Task: estimate the RPA@r²SCAN result for Cu₂AgRbH₄ (F4̄3m).
Answer: E_form 0.27 eV/atom

Q: What does PET-OMAD-S (machine-learned potential) give for HgAl4Sb4Te (R3m)?
A: The E_form is -0.13 eV/atom.

Task: estimate the HSE06 hybrid DFT result for Li3NbS3Se (R3m).
Answer: E_form -1.24 eV/atom

Task: estimate the DFT-LDA result for Hf3Ti3Ge2Si (P-62m) (remark: doubtful: it includes the strain energy of another functional's geometry).
Answer: E_form -0.78 eV/atom

Q: What does MACE-MPA-0 (machine-learned potential) give for In₂Au₅Pd (Pmm2)?
A: The E_form is -0.19 eV/atom.

Q: What does SOGGA give for Ti3V2Mn3 (Immm) (remark: doubtful: it includes the strain energy of another functional's geometry)?
A: The E_form is -0.24 eV/atom.

Q: What does DFT-LDA give for Ni₂Co₂RuSi₁₀ (R3m)?
A: The E_form is -0.51 eV/atom.

Task: estimate the r2SCAN meta-GGA result for AlCu₂Co₂Ir (Imm2).
Answer: E_form 0.01 eV/atom

Q: What does DFT (PBEsol) give for LaGe₄C₄ (P6̄m2)?
A: The E_form is 0.75 eV/atom.

Q: What does r²SCAN+rVV10 give for C₈H₆S₂ (P2₁/c)?
A: The E_form is 0.02 eV/atom.

Q: What does DFT-LDA give for InHfMg₂ (P4/mmm) (remark: doubtful: it includes the strain energy of another functional's geometry)?
A: The E_form is -0.13 eV/atom.

Q: What does DFT-LDA give for Mn₂PdGaN (P4/mmm) (remark: not the ground state)?
A: The E_form is -0.24 eV/atom.

Task: estimate the MACE-MPA-0+D3(BJ) (machine-learned potential) result for NbTaIn₂O₈ (P2).
Answer: E_form -2.47 eV/atom

Task: estimate the PET-MAD-S 1.6 (machine-learned potential) result for In₄Au₃CuLa₂ (P4̄m2).
Answer: E_form -0.59 eV/atom

Q: What does r²SCAN+rVV10 give for Sn₃NbS₃Se₅ (Pm)?
A: The E_form is -0.60 eV/atom.

Q: What does BEEF-vdW give for ScSn2TaO6 (Fm-3m)?
A: The E_form is -2.32 eV/atom.

Q: What does optB88-vdW give for PbHf₃In₄Te₄ (Pm) (remark: doubtful: it includes the strain energy of another functional's geometry)?
A: The E_form is 0.02 eV/atom.

Q: What does rSCAN give for Al₅Rh₄Nb (P4/mmm) (remark: doubtful: it includes the strain energy of another functional's geometry)?
A: The E_form is -1.00 eV/atom.

Q: What does mBEEF give for LiCuHgSiS4 (I-4)?
A: The E_form is -0.71 eV/atom.

Task: estimate the DFT-LDA result for C₄H₆Se (C2/c).
Answer: E_form 0.07 eV/atom

Task: estimate the HSE06 hybrid DFT result for Ni₂Mg₂Si₃ (C2/m) (remark: doubtful: it includes the strain energy of another functional's geometry).
Answer: E_form -0.37 eV/atom

Q: What does r²SCAN+rVV10 give for RuCrBr₆ (C2/m)?
A: The E_form is -0.83 eV/atom.

Task: estimate the DFT (PBEsol) result for Ni₂FeMg₅O₈ (P4/mmm) (remark: not the ground state).
Answer: E_form -1.96 eV/atom

Task: estimate the r2SCAN meta-GGA result for TiMnCo6 (P4/mmm) (remark: doubtful).
Answer: E_form -0.09 eV/atom